DFT results

When CsKTeCl6 (F-43m) is calculated with PET-OMAD-S+D3(BJ) (machine-learned potential), the bulk modulus K is 17 GPa. When KNaGa3 (I4/mmm) is calculated with PET-MAD-S 1.6 (machine-learned potential), the bulk modulus K is 31 GPa. When Hg2SeS (P-4m2) is calculated with DFT (LDA), the bulk modulus K is 62 GPa. When Y2Sc3N5 (C2/m) is calculated with DFT-PBEsol, the bulk modulus K is 190 GPa. We ran PET-OMAD-S (machine-learned potential) on MoSiC2 (P6_3mc) and found that its bulk modulus K is 211 GPa. We ran DFT-r2SCAN on NiCu2Al (F-43m) and found that its bulk modulus K is 168 GPa. We ran SevenNet-l3i5 (machine-learned potential) on SnGeSi6O16 (Fmmm) and found that its bulk modulus K is 266 GPa. We ran DFT-PBEsol on Ba2SrSi6 (P-3m1) and found that its bulk modulus K is 59 GPa. When InGa2AlAs4 (Cm) is calculated with PET-OMAD-S (machine-learned potential), the bulk modulus K is 61 GPa. When In4AlP4Sb (I-4) is calculated with MACE-MPA-0 (machine-learned potential), the bulk modulus K is 68 GPa. We ran MACE-MPA-0 (machine-learned potential) on HfGeSi2O8 (Pmmm) and found that its bulk modulus K is 230 GPa. When Cs2CaHgF6 (Fm-3m) is calculated with SevenNet-l3i5 (machine-learned potential), the bulk modulus K is 45 GPa. We ran SevenNet-0 (machine-learned potential) on ScInN2 (Pmmn) and found that its bulk modulus K is 165 GPa. When Na4Ta2NbBiO12 (I4/mmm) is calculated with MACE-MPA-0 (machine-learned potential), the bulk modulus K is 158 GPa. We ran DFT-PBEsol on Mg3Zn2O5 (R-3m) and found that its bulk modulus K is 168 GPa. We ran revPBE on rock-salt NaBr (Fm-3m) and found that its bulk modulus K is 16 GPa. In the lab, NaBr (Fm-3m) shows a bulk modulus of 19.9 GPa (rocksalt, 293 K). We ran DFT-PBE on In3P2Sb (C222) and found that its bulk modulus K is 50 GPa. We ran MACE-MPA-0 (machine-learned potential) on Pd and found that its bulk modulus K is 141 GPa. In experiments on Pd (Fm-3m), the bulk modulus is 180.8 GPa (298 K, isothermal). When LiZnP (F-43m) is calculated with PET-MAD-S 1.6 (machine-learned potential), the bulk modulus K is 67 GPa. When TiMoN2 (P-3m1) is calculated with DFT-PBEsol, the bulk modulus K is 335 GPa. We ran SevenNet-0 (machine-learned potential) on Ta4WTiC6 (C2/m) and found that its bulk modulus K is 312 GPa. We ran DFT-PBEsol on Fe4CoNi3 (Cmmm) and found that its bulk modulus K is 199 GPa. When SnSi5C2 (Cm) is calculated with PET-OMAD-S (machine-learned potential), the bulk modulus K is 112 GPa. When Sb4SeS2Te3 (P1) is calculated with PET-OMAD-S+D3(BJ) (machine-learned potential), the bulk modulus K is 47 GPa. When MgCdZn2O4 (I4/mmm) is calculated with DFT-PBEsol, the bulk modulus K is 166 GPa. We ran DFT-PBEsol on Ru2GeSi (P2_1) and found that its bulk modulus K is 212 GPa. We ran SevenNet-0 (machine-learned potential) on Mg4ZnCdO6 (C2/m) and found that its bulk modulus K is 148 GPa. When Li4Zn4SbP3 (P-43m) is calculated with PET-MAD-S 1.6 (machine-learned potential), the bulk modulus K is 59 GPa. When Co4Pt3Cu5 (Pmm2) is calculated with PET-OMat-S (machine-learned potential), the bulk modulus K is 176 GPa. When Y4Ni3PtSb4 (P-43m) is calculated with DFT-PBE, the bulk modulus K is 92 GPa. We ran SevenNet-0 (machine-learned potential) on Ga5Al3N3SbAs4 (P3m1) and found that its bulk modulus K is 65 GPa. We ran DFT-PBEsol on NaSbN2 (I-42d) and found that its bulk modulus K is 66 GPa.